## Nb interstitial in a-Ru72B28, optimized from starting points in the largest free-volume pockets, avg. over sites
PBEsol on r2SCAN geometries results
remark: not checked against measurements; a learned potential made the glass; other atoms move most in some hops
E_sol at the saddle point of the easiest hop, referenced to bulk Nb: 2.28 eV

## Si interstitial in a-TaN, optimized from starting points in the largest free-volume pockets, avg. over sites
r2SCAN results
remark: this method missed its lab check; a learned potential made the glass; the glass settled further at some sites; a lower path may be missing; an estimate, as the glass settled further at some sites; single hops understate the barrier to diffusion
E_sol at the saddle point of the easiest hop, referenced to bulk Si: 2.34 eV

## an extra Zn atom in amorphous TaN, relaxed from the largest voids, mean over sites
PBEsol on r2SCAN geometries results
remark: the same calculation in r2SCAN missed its lab check; a learned potential made the glass; the glass settled further at some sites; an estimate, as the glass settled further at some sites; single hops understate the barrier to diffusion
E_sol at the saddle point of the easiest hop, referenced to bulk Zn: 2.37 eV

## an extra Zr atom in amorphous W2N, relaxed from the largest voids, mean over sites
PBEsol on r2SCAN geometries results
remark: the same calculation in r2SCAN missed its lab check; a learned potential made the glass; an estimate, as the glass settled further at some sites; single hops understate the barrier to diffusion
E_sol at the saddle point of the easiest hop, referenced to bulk Zr: 0.70 eV

## Hf interstitial in a-Ta4N5, optimized from starting points in the largest free-volume pockets, avg. over sites
PBEsol on r2SCAN geometries results
remark: the same calculation in r2SCAN missed its lab check; a learned potential made the glass; an estimate, as the glass settled further at some sites; some hops don't start from their lowest state; some hops end in hardly any well; single hops understate the barrier to diffusion
E_sol at the saddle point of the easiest hop, referenced to bulk Hf: 0.20 eV

## an extra Pd atom in amorphous Pd80Si20, relaxed from the largest voids, mean over sites
RPBE on r2SCAN geometries results
remark: not checked against measurements; a learned potential made the glass; some hops end in hardly any well
E_sol at the saddle point of the easiest hop, referenced to bulk Pd: 1.27 eV

## Li interstitial in a-TaC, optimized from starting points in the largest free-volume pockets, avg. over sites
r2SCAN results
remark: this method missed its lab check; a learned potential made the glass; the glass settled further at some sites; an estimate, as the glass settled further at some sites; single hops understate the barrier to diffusion
E_sol at the saddle point of the easiest hop, referenced to bulk Li: 0.68 eV

## Li interstitial in a-W36Si14N50, optimized from starting points in the largest free-volume pockets, avg. over sites
RPBE on r2SCAN geometries results
remark: the same calculation in r2SCAN missed its lab check; a learned potential made the glass; an estimate, as the glass settled further at some sites; single hops understate the barrier to diffusion
E_sol at the saddle point of the easiest hop, referenced to bulk Li: -0.24 eV

## In interstitial in a-NbN, optimized from starting points in the largest free-volume pockets, avg. over sites
RPBE on r2SCAN geometries results
remark: the same calculation in r2SCAN missed its lab check; a learned potential made the glass; other atoms move most in some hops; an estimate, as the glass settled further at some sites; the glass settled further at some sites; single hops understate the barrier to diffusion
E_sol at the saddle point of the easiest hop, referenced to bulk In: 3.82 eV

## Bi interstitial in a-Ta36Si14N50, optimized from starting points in the largest free-volume pockets, avg. over sites
RPBE on r2SCAN geometries results
remark: the same calculation in r2SCAN missed its lab check; a learned potential made the glass; some hops end in hardly any well; the glass settled further at some sites; an estimate, as the glass settled further at some sites; other atoms move most in some hops; single hops understate the barrier to diffusion
E_sol at the saddle point of the easiest hop, referenced to bulk Bi: 4.69 eV

## V interstitial in a-Ti47N33O20, optimized from starting points in the largest free-volume pockets, avg. over sites
RPBE on r2SCAN geometries results
remark: the same calculation in r2SCAN missed its lab check; a learned potential made the glass; an estimate, as the glass settled further at some sites; single hops understate the barrier to diffusion
E_sol at the saddle point of the easiest hop, referenced to bulk V: 1.74 eV

## Zr interstitial in a-Ru72B28, optimized from starting points in the largest free-volume pockets, avg. over sites
PBEsol on r2SCAN geometries results
remark: not checked against measurements; a learned potential made the glass; some hops don't start from their lowest state; other atoms move most in some hops
E_sol at the saddle point of the easiest hop, referenced to bulk Zr: 1.30 eV

## an extra Ge atom in amorphous MoN, relaxed from the largest voids, mean over sites
PBEsol on r2SCAN geometries results
remark: the same calculation in r2SCAN missed its lab check; a learned potential made the glass; an estimate, as the glass settled further at some sites; single hops understate the barrier to diffusion
E_sol at the saddle point of the easiest hop, referenced to bulk Ge: 2.20 eV

## Ru interstitial in a-Ru50Ti50, optimized from starting points in the largest free-volume pockets, avg. over sites
r2SCAN results
remark: not checked against measurements; a learned potential made the glass; the glass settled further at some sites; some hops end in hardly any well
E_sol at the saddle point of the easiest hop, referenced to bulk Ru: 0.88 eV

## Be interstitial in a-Ta50C25N25, optimized from starting points in the largest free-volume pockets, avg. over sites
RPBE on r2SCAN geometries results
remark: the same calculation in r2SCAN missed its lab check; a learned potential made the glass; the glass settled further at some sites; an estimate, as the glass settled further at some sites; single hops understate the barrier to diffusion
E_sol at the saddle point of the easiest hop, referenced to bulk Be: 1.02 eV

## Re interstitial in a-W2C, optimized from starting points in the largest free-volume pockets, avg. over sites
PBEsol on r2SCAN geometries results
remark: the same calculation in r2SCAN missed its lab check; a learned potential made the glass; an estimate, as the glass settled further at some sites; the glass settled further at some sites; other atoms move most in some hops; single hops understate the barrier to diffusion
E_sol at the saddle point of the easiest hop, referenced to bulk Re: 2.81 eV

## Ag interstitial in a-W39Si23N38, optimized from starting points in the largest free-volume pockets, avg. over sites
PBEsol on r2SCAN geometries results
remark: the same calculation in r2SCAN missed its lab check; a learned potential made the glass; an estimate, as the glass settled further at some sites; some hops end in hardly any well; single hops understate the barrier to diffusion
E_sol at the saddle point of the easiest hop, referenced to bulk Ag: 2.53 eV

## an extra Pt atom in amorphous Cu50Zr50, relaxed from the largest voids, mean over sites
RPBE on r2SCAN geometries results
remark: not checked against measurements; a learned potential made the glass; other atoms move most in some hops
E_sol at the saddle point of the easiest hop, referenced to bulk Pt: -0.90 eV